DFT results

Ga-doped a-Ti0.50(Si,Ge)0.50/Si0.5Ge0.5 contact (wide-cell sample 3, dopant on Ge site 5 in plane 5, with 3 Ge and 1 Si neighbors); a tunnelling model on r2SCAN (VASP, relaxed); log10 of the contact resistivity in Ω cm²: -9.26
S in a void of the film (site 3, with 2 Ti and 4 Ge as neighbours) at a contact of amorphous Ti0.50(Si,Ge)0.50 on Si0.5Ge0.5, wide sample 3; PET-MAD (a learned potential, unrelaxed); segregation energy from the bulk: 0.000882 eV